formula  functional  result
Mo0.25W0.75Se2 on WS2  r2SCAN+rVV10 with HSE06 band edges  conduction band discontinuity ΔE$_c$ (positive if higher in Mo$_{0.25}$W$_{0.75}$Se$_2$) 0.191 eV
ZrSeS/Mo$_x$W$_{1-x}$Se$_2$ (x = 0.5) van der Waals heterostructure  r2SCAN+rVV10 with HSE06 band edges  conduction band discontinuity ΔE$_c$ (positive if higher in ZrSeS) -1.14 eV
HfS$_2$/Mo$_x$W$_{1-x}$Se$_2$ (x = 0.25) van der Waals heterostructure  r2SCAN+rVV10 with HSE06 band edges  conduction band discontinuity ΔE$_c$ (positive if higher in HfS$_2$) -1.23 eV
ZrSSe/MoS$_2$ van der Waals heterostructure  r2SCAN+rVV10 with HSE06 band edges  conduction band discontinuity ΔE$_c$ (positive if higher in ZrSSe) -0.805 eV